At the GGA-PBE level, monoclinic Zr2TiCrN4 (P2/m) shows a mean bond length between the Zr site and its 6 nearest neighbours of 2.256 Å.
According to GGA-PBE, monoclinic BaSrZr2O6 (Pm) has a mean bond length between the Zr site and its 6 nearest neighbours of 2.102 Å.
According to GGA-PBEsol, Zr4VCr2N7 (C2/m) has a mean bond length between the Zr site and its 6 nearest neighbours of 2.219 Å.
At the GGA-PBE level, monoclinic ZrGe4SiN8 (C2/m) shows a mean bond length between the Zr site and its 6 nearest neighbours of 2.139 Å.
At the r2SCAN meta-GGA level, HfZrO4 (C2/m) shows a mean bond length between the Zr site and its 6 nearest neighbours of 2.123 Å.
At the GGA-PBEsol level, monoclinic Zr3SiO8 (P2/m) shows a mean bond length between the Zr site and its 6 nearest neighbours of 2.086 Å.
According to GGA-PBE, cubic SrCaZrTiO6 (F-43m) (remark: doubtful) has a mean bond length between the Zr site and its 6 nearest neighbours of 2.069 Å.
According to rev-vdW-DF2, monoclinic W2Zr2SeTe7 (Pm) has a mean bond length between the Zr site and its 6 nearest neighbours of 2.853 Å.
At the GGA-PBE level, monoclinic Ba2ZrRuO6 (C2/m) shows a mean bond length between the Zr site and its 6 nearest neighbours of 2.137 Å.
At the GGA-PBEsol level, monoclinic Zr2GeSiO8 (Pm) shows a mean bond length between the Zr site and its 6 nearest neighbours of 2.072 Å.
According to GGA-PBE, monoclinic ZrGeO4 (P21/c) has a mean bond length between the Zr site and its 6 nearest neighbours of 2.106 Å.
At the PBE+D3(BJ) level, monoclinic ZrSnSe4 (P2/m) shows a mean bond length between the Zr site and its 6 nearest neighbours of 2.700 Å.
According to GGA-PBEsol, monoclinic CaLa2ZrO6 (P21/c) has a mean bond length between the Zr site and its 6 nearest neighbours of 2.101 Å.
At the r2SCAN meta-GGA level, monoclinic ZrPdTe2S2 (P2/m) shows a mean bond length between the Zr site and its 6 nearest neighbours of 2.804 Å.
At the r2SCAN meta-GGA level, monoclinic Sr2HfZrO6 (C2/m) shows a mean bond length between the Zr site and its 6 nearest neighbours of 2.097 Å.
At the GGA-PBE level, monoclinic HfZrSiGeO8 (Cm) shows a mean bond length between the Zr site and its 6 nearest neighbours of 2.092 Å.
According to GGA-PBEsol, monoclinic ZrSiO4 (P21/c) has a mean bond length between the Zr site and its 6 nearest neighbours of 2.086 Å.
At the GGA-PBE level, monoclinic ZrSnPt2S8 (C2/m) shows a mean bond length between the Zr site and its 6 nearest neighbours of 2.586 Å.
At the GGA-PBEsol level, monoclinic HfZr2SiO8 (Pm) shows a mean bond length between the Zr site and its 6 nearest neighbours of 2.083 Å.
According to r2SCAN meta-GGA, monoclinic Hf2Zr2S7Se (Cm) has a mean bond length between the Zr site and its 6 nearest neighbours of 2.582 Å.